Formula & Case & Functional & Remark & ΔG°(25 °C) [kJ/mol] \\
\hline
aqueous conversion of [Co(C3H4N2)(H2O)5]³⁺ (octahedral, singlet, ligand bound by 1 ring N, protonated at ring N) to [Co(C3H4N2)(H2O)5]³⁺ (octahedral, quintet, ligand bound by 1 ring N, protonated at ring N) & ligand, in any protonation state: imidazole & r²SCAN-D4/SMD//B3LYP-D4 with no outer waters & not checked against measurements; a species may have a lower form & 38.0 \\
aqueous conversion of [Ni(CH2N5)2(OH)(H2O)3]⁻ (octahedral, triplet, ligand bound by 2 ring N) to [Ni(CH2N5)2(OH)(H2O)]⁻ (square planar, singlet, ligand bound by 2 ring N) & balanced by liquid water; ligand, in any protonation state: 5-aminotetrazolate & LC-ωPBE-D3(BJ)/SMD//B3LYP-D4 with no outer waters & not checked against measurements; a species may have a lower form & 3.5 \\
aqueous conversion of [In(C5H7O2)2(H2O)2]⁺ (octahedral, singlet, ligand bound by 4 carbonyl O) to [In(C5H7O2)2(H2O)3]⁺ (capped trigonal prismatic, singlet, ligand bound by 4 carbonyl O) & balanced by liquid water; ligand, in any protonation state: acetylacetonate & ωB97M-V/SMD//B3LYP-D4 with no outer waters & not checked against measurements & 17.5 \\
the aqueous conversion of [TeO(C3H3O4)2(OH)3]⁻ (octahedral, singlet, ligand bound by 2 carboxyl O, protonated at carboxyl O ×2) to [Te(C3H2O4)(C3H3O4)(OH)4]⁻ (octahedral, singlet, ligand bound by 2 carboxyl O, protonated at carboxyl O) & balanced by liquid water; ligand, in any protonation state: malonate & LC-ωPBE-D3(BJ)/SMD//B3LYP-D4 with no outer waters & not checked against measurements & 11.2 \\